First-principles data

According to collision-limit rate theory on ωB97M-V//ωB97X-D3(BJ), the homogeneous gas reaction in which MoH3Cl and AlH3 swap ligands to yield MoH4 and AlH2Cl (remark: not checked against measurements; no saddle was found, and the real rate may be far lower; the pair may be trapped as a complex) has a log₁₀ of the upper-bound fraction of reactive collisions at 100 °C (infinite-pressure limit) of -0.1, a log₁₀ of the upper-bound fraction of reactive collisions at 200 °C (infinite-pressure limit) of -0.1, a log₁₀ of the upper-bound fraction of reactive collisions at 300 °C (infinite-pressure limit) of -0.2 and a log₁₀ of the upper-bound fraction of reactive collisions at 400 °C (infinite-pressure limit) of -0.2. At the r²SCAN+rVV10 level, the Al(001)/P4mm-PbTiO3(001)/Al(001) junction in short circuit (16 cation layers, TiO2 below, PbO above, fcc Al lattice-matched to the film, abrupt interfaces, monodomain, polarization oriented away from the top interface) (remark: not checked against measurements; an electrode reconstructed) shows an out-of-plane strain at the film centre with respect to bulk constrained to the same in-plane lattice of -2.5 %. According to HSE06, diffusion of interstitial Au in cubic Y2O3 (space group Ia-3) (path: the lowest for long-range travel, charge -1) (remark: a rival form or path lies close; not checked against measurements) has a lowest principal component of the activation elastic dipole tensor, transition state minus the orientation average of the ground state (positive if the crystal expands) of -9.5 eV, an intermediate principal value of the saddle-point elastic dipole tensor relative to the orientation-averaged ground state (positive = expansive) of -3.9 eV and a highest principal value of the activation elastic dipole tensor (saddle point minus orientation-averaged ground state, positive for expansion) of 4.9 eV. According to rev-vdW-DF2, a single Os adatom on clean tetragonal W2N(001) (β-Mo2N structure) (remark: the same calculation in r2SCAN+rVV10 missed its lab check on barriers; the adatom is metastable, as it's lower once it enters or rearranges the surface; the surface is metastable, as it has a lower form) has an adatom migration barrier for hopping in the most favourable direction of 1.444 eV. According to r²SCAN+rVV10, a shorted capacitor of polar (Pca21) Hf0.5Zr0.5O2 (001) between Au(110) electrodes (8 cation planes thick, ordered alloy, fcc Au strained to fit the film, abrupt single-domain model, polarization counted from cubic fluorite, planes counted from the interface that the polarization points away from) (remark: not checked against measurements; the electrode is strained by up to 6.0%; an electrode reconstructed) has a polar cation–anion offset (out of plane, cation plane no. 2) of 0.36 Å, a polar cation–anion offset (out of plane, cation plane no. 3) of 0.29 Å, a polar cation–anion offset (out of plane, cation plane no. 4) of 0.30 Å, a polar cation–anion offset (out of plane, cation plane no. 5) of 0.30 Å, a polar cation–anion offset (out of plane, cation plane no. 6) of 0.31 Å and a polar cation–anion offset (out of plane, cation plane no. 7) of 0.35 Å. According to HISS, a single N-for-O substitution in an amorphous oxide with cation composition In:Ga:Zn = 3:1:1 (averaged over sites) (remark: a learned potential made the glass; not checked against measurements, and a related check on crystals missed; a single hole may be bound too weakly) has an effective correlation energy U_eff of 0.17 eV. According to r2SCAN, an O atom (bonded to 2 In and 1 Ga; 2.84 Å from the defect) at an O vacancy (charge +2; the missing O was bonded to 2 In and 1 Ga; nearest metals In at 1.9 Å, In at 2.3 Å, Ga at 2.6 Å, Ga at 3.1 Å and In at 3.2 Å) in amorphous In-Ga oxide (In:Ga = 1:1) (remark: not checked against measurements; a learned potential made the glass; without the cell's charged background, about 0.2 eV higher per unit of positive charge; with the core hole its sign may differ) has an O 1s binding energy shift in the initial-state approximation, relative to the O mean in the pristine film of -0.06 eV and an O 1s BE shift (initial state only, same atom, defective minus pristine) of 0.26 eV. At the r2SCAN level, Ni migration by the interstitial mechanism in HfSiO4 (space group I41/amd) (path: the lowest for long-range travel along one line, charge 0) (remark: not checked against measurements) shows a lowest principal component of the activation elastic dipole tensor, transition state minus the orientation average of the ground state (positive if the crystal expands) of -1.6 eV, an intermediate principal value of the saddle-point elastic dipole tensor relative to the orientation-averaged ground state (positive = expansive) of -1.1 eV and a highest principal value of the activation elastic dipole tensor (saddle point minus orientation-averaged ground state, positive for expansion) of 2.8 eV. At the B2GP-PLYP-D3(BJ)//ωB97X-D3(BJ) level, the gas-phase dissociative ionization e⁻ + CoCp(CO)(thf) → Co(CO)(thf)⁺ + Cp + 2 e⁻ (thf: tetrahydrofuran) (remark: not checked against measurements; the double hybrid and the other functionals disagree; a ground state's spin is unsure; spin-contaminated) shows a 0 K thermochemical threshold energy of 7.93 eV. According to r2SCAN, Ta at the [-111] Σ13 (431) symmetric tilt grain boundary in fcc Cu (Cu-site substitution at the site of greatest compression, GB area per solute 0.98 nm²) (remark: this method missed its lab check) has a dopant or impurity segregation energy, bulk Cu substitutional site as zero (negative if trapped) of -0.06 eV. At the ωB97M-V//ωB97X-D3(BJ) level, the reactant-side complex (gas-phase ligand exchange, MoF5 + SiH2Cl2 → MoHF4 + SiHCl2F) (spin doublet) (remark: not checked against measurements) shows a ΔH(298 K) relative to separated reactants of -32.2 kJ mol⁻¹. According to ωB97M-V//r²SCAN+rVV10, the ligand transfer F* + CCl4 → Cl* + CFCl3, which hands Cl to a top Ga atom (originally bonded to 3 F and 2 O) on fluorinated β-Ga2O3(010), with 11.6 F per nm² (1.37 nm² cell) (remark: not checked against measurements; the surface is metastable, as it has a lower form) has an energy of the most stable bound state found, relative to the separated reactants of -1.19 eV.